Computed values

scalar-relativistic MP2 run on isolated neutral Mg–S diatomic system, lowest electronic state found, relative to the separate atoms (remark: not checked against measurements) finished: potential energy of interaction with the atoms 0.125 Å apart = 9829.9 eV, potential energy of interaction with the atoms 0.15 Å apart = 7233.6 eV, potential energy of interaction with the atoms 0.2 Å apart = 4237.9 eV, potential energy of interaction with the atoms 0.25 Å apart = 2662.7 eV, potential energy of interaction with the atoms 0.3 Å apart = 1779.0 eV, potential energy of interaction with the atoms 0.35 Å apart = 1256.8 eV
scalar-relativistic LDA run on an isolated pair of neutral Y and Pb atoms, lowest electronic state found, relative to the separate atoms (remark: not checked against measurements; lacks spin-orbit coupling, which matters here) finished: potential energy of interaction with the atoms 1.8 Å apart = 10.45 eV, potential energy of interaction with the atoms 2 Å apart = 3.276 eV, potential energy of interaction with the atoms 2.2 Å apart = -0.092 eV, potential energy of interaction with the atoms 2.4 Å apart = -1.680 eV, potential energy of interaction with the atoms 2.6 Å apart = -2.476 eV
scalar-relativistic Hartree-Fock run on isolated neutral Zn–Lu diatomic system, lowest electronic state found, relative to the separate atoms (remark: not checked against measurements) finished: potential energy of interaction with the atoms 0.8 Å apart = 419.2 eV, potential energy of interaction with the atoms 0.9 Å apart = 250.4 eV, potential energy of interaction with the atoms 1 Å apart = 156.0 eV, potential energy of interaction with the atoms 1.1 Å apart = 99.89 eV, potential energy of interaction with the atoms 1.2 Å apart = 65.00 eV, potential energy of interaction with the atoms 1.3 Å apart = 43.12 eV
scalar-relativistic LDA run on isolated neutral Al–Ir diatomic system, lowest electronic state found, relative to the separate atoms (remark: not checked against measurements) finished: potential energy of interaction with the atoms 0.6 Å apart = 790.5 eV, potential energy of interaction with the atoms 0.7 Å apart = 464.7 eV, potential energy of interaction with the atoms 0.8 Å apart = 284.2 eV
scalar-relativistic MP2 run on isolated neutral S–Te diatomic system, lowest electronic state found, relative to the separate atoms (remark: not checked against measurements) finished: potential energy of interaction with the atoms 0.45 Å apart = 2036.8 eV, potential energy of interaction with the atoms 0.5 Å apart = 1523.7 eV, potential energy of interaction with the atoms 0.6 Å apart = 908.4 eV, potential energy of interaction with the atoms 0.7 Å apart = 544.5 eV, potential energy of interaction with the atoms 0.8 Å apart = 334.9 eV, potential energy of interaction with the atoms 0.9 Å apart = 215.2 eV
scalar-relativistic Hartree-Fock run on an isolated pair of neutral Cr and Co atoms, lowest electronic state found, relative to the separate atoms (remark: not checked against measurements) finished: potential energy of interaction with the atoms 0.5 Å apart = 1095.6 eV, potential energy of interaction with the atoms 0.6 Å apart = 555.1 eV, potential energy of interaction with the atoms 0.7 Å apart = 302.0 eV, potential energy of interaction with the atoms 0.8 Å apart = 175.8 eV, potential energy of interaction with the atoms 0.9 Å apart = 106.2 eV, potential energy of interaction with the atoms 1 Å apart = 65.80 eV
scalar-relativistic MP2 run on isolated neutral As–Mo diatomic system, lowest electronic state found, relative to the separate atoms (remark: not checked against measurements) finished: potential energy of interaction with the atoms 0.45 Å apart = 2938.8 eV, potential energy of interaction with the atoms 0.5 Å apart = 2152.8 eV, potential energy of interaction with the atoms 0.6 Å apart = 1132.2 eV, potential energy of interaction with the atoms 0.7 Å apart = 643.3 eV, potential energy of interaction with the atoms 0.8 Å apart = 391.5 eV, potential energy of interaction with the atoms 0.9 Å apart = 248.1 eV
scalar-relativistic r2SCAN run on isolated neutral Ar–Hg diatomic system, lowest electronic state found, relative to the separate atoms (remark: not checked against measurements) finished: potential energy of interaction with the atoms 0.3 Å apart = 8342.2 eV, potential energy of interaction with the atoms 0.35 Å apart = 5623.5 eV, potential energy of interaction with the atoms 0.4 Å apart = 3901.9 eV, potential energy of interaction with the atoms 0.45 Å apart = 2769.6 eV, potential energy of interaction with the atoms 0.5 Å apart = 2016.0 eV, potential energy of interaction with the atoms 0.6 Å apart = 1142.3 eV
scalar-relativistic MP2 run on an isolated pair of neutral S and Mo atoms, lowest electronic state found, relative to the separate atoms (remark: not checked against measurements; less sure, as one determinant describes the pair poorly) finished: potential energy of interaction with the atoms 1.8 Å apart = -1.995 eV
scalar-relativistic MP2 run on isolated neutral N–Ta diatomic system, lowest electronic state found, relative to the separate atoms (remark: not checked against measurements; lacks spin-orbit coupling, which matters here) finished: potential energy of interaction with the atoms 0.8 Å apart = 130.9 eV, potential energy of interaction with the atoms 0.9 Å apart = 72.83 eV, potential energy of interaction with the atoms 1 Å apart = 39.33 eV, potential energy of interaction with the atoms 1.1 Å apart = 19.74 eV, potential energy of interaction with the atoms 1.2 Å apart = 7.917 eV, potential energy of interaction with the atoms 1.3 Å apart = 0.517 eV
scalar-relativistic MP2 run on isolated neutral Be–V diatomic system, lowest electronic state found, relative to the separate atoms (remark: not checked against measurements) finished: potential energy of interaction with the atoms 1.4 Å apart = 4.496 eV, potential energy of interaction with the atoms 1.5 Å apart = 2.686 eV, potential energy of interaction with the atoms 1.6 Å apart = 1.947 eV, potential energy of interaction with the atoms 1.8 Å apart = 0.499 eV, potential energy of interaction with the atoms 2 Å apart = -0.286 eV
scalar-relativistic r2SCAN run on an isolated pair of neutral Be and Ti atoms, lowest electronic state found, relative to the separate atoms (remark: not checked against measurements) finished: potential energy of interaction with the atoms 0.3 Å apart = 876.6 eV, potential energy of interaction with the atoms 0.35 Å apart = 603.1 eV, potential energy of interaction with the atoms 0.4 Å apart = 430.2 eV, potential energy of interaction with the atoms 0.45 Å apart = 317.4 eV, potential energy of interaction with the atoms 0.5 Å apart = 241.0 eV